First-principles data

Within rev-vdW-DF2, Si-terminated IrSi(011) slab (axes b < a < c) carrying adsorbed IrCl is found to have a d_min(Ir–Si), adsorbate Ir to surface Si of 2.25 Å, a nearest-neighbour distance from adsorbate Ir to surface Ir of 2.64 Å and an intramolecular Ir–Cl bond length of the adsorbed species of 2.28 Å.